DFT results

Q: What does r²SCAN give for K2IrCl4F2 in C2/m, #12?
A: The magnetization M is 0.1 Bohr magnetons per atom.

Task: estimate the r2SCAN+U result for Rb2Pu3TiO12 in R-3.
Answer: 4p orbital population per Rb atom (occupied states) 6.0, centre of gravity of the occupied Rb 4p states with respect to the top of the valence band -9.84 eV, 6d orbital population per Pu atom (occupied states) 1.6, centre of gravity of the occupied Pu 6d states with respect to the top of the valence band -3.83 eV, 5f orbital population per Pu atom (occupied states) 4.7 and centre of gravity of the occupied Pu 5f states with respect to the top of the valence band -2.15 eV

Q: What does r2SCAN+U give for Rb5Pu2F12 in C2/m, #12?
A: The magnetization M is 0.5 Bohr magnetons per atom.

Q: What does r2SCAN+rVV10 give for the 119Sn Mössbauer spectrum of BaMgSnTe3 in P21/m, #11?
A: The Sn isomer shift relative to CaSnO3 or SnO2 is 3.69 mm/s, the quadrupolar splitting for Sn is 0.67 mm/s, the EFG tensor eigenvalue V_zz for Sn is -8.01 ×10²¹ V/m² and the η_Q(Sn) is 0.20.

Task: estimate the r2SCAN+U result for K2MnF5 in C2/c.
Answer: spacing between the uppermost valence band and the next one of like spin 1.49 eV

Task: estimate the r²SCAN result for Li4HP5O15 in P-1, #2.
Answer: stiffness coefficient c44 27.4 GPa, stiffness coefficient c55 37.7 GPa, stiffness coefficient c66 39.9 GPa, stiffness coefficient c14 8.3 GPa, stiffness coefficient c15 -1.3 GPa and stiffness coefficient c16 -8.7 GPa

Task: estimate the r2SCAN+U result for AgCrPuO6 in P-31c.
Answer: Ag-4d N(E_F) per eV per Ag atom 0.51, Cr-3d N(E_F) per eV per Cr atom 0.53, Pu-6d N(E_F) per eV per Pu atom 0.015, Pu-5f N(E_F) per eV per Pu atom 0.40 and O-2p N(E_F) per eV per O atom 0.17

Q: What does r²SCAN give for SrP6N12H4 in Fmm2, #42?
A: The EFG tensor eigenvalue V_zz for Sr is -6.97 ×10²¹ V/m², the η_Q(Sr) is 0.06, the unsigned quadrupole coupling constant (QCC) of Sr is 51.4 MHz, the highest Sr NQR frequency is 8.57 MHz, the EFG tensor eigenvalue V_zz for H is 3.38 ×10²¹ V/m² and the η_Q(H) is 0.17.

Q: What does r²SCAN give for Dy2Ti3Si4 in P41212, #92?
A: The reflectance at 450 nm is 44 %, the reflectance at 550 nm is 47 %, the reflectance at 633 nm is 47 % and the reflectance at 650 nm is 47 %.

Q: What does HSE give for Cs4YF7 in C2/m, #12?
A: The computed band gap is 6.9 eV.

Task: estimate the r²SCAN result for ScNb5 in Cmmm, #65.
Answer: Sc-3d N(E_F) per eV per Sc atom 1.22 and Nb-4d N(E_F) per eV per Nb atom 1.23

Task: estimate the r²SCAN result for La3Zn2In3 in Immm.
Answer: Im ε_inter at ħω = 3 eV 12 and Im ε_inter at ħω = 5 eV 7.0